| crystal | case | method | remark | result |
|---|---|---|---|---|
| an extra Co atom in amorphous LaAlO3 | Fermi level at mid-gap | HSE06 on r²SCAN geometries | not checked against measurements; a learned potential made the glass | energetically favoured charge state 2 e |
| single C atom inserted into amorphous Ru₇₀Ta₃₀ | in one cell, at the most stable site, with nearby atoms Ru 2.07, Ru 2.09, Ru 2.14, Ru 2.19, Ta 2.31, Ta 2.35, Ta 2.43 Å away, without zero-point energy | RPBE on rescaled r²SCAN geometries | not checked against measurements; a learned potential made the glass | E_s at the most stable site per atom (diamond reference) 0.07 eV |